Q: What does MACE-MPA-0 (machine-learned potential) give for Cs2Zn3N2Se (space group P6/mmm)?
A: The frequency of the lowest Γ-point optical mode (negative values denote imaginary frequencies) is -129.3 cm^-1.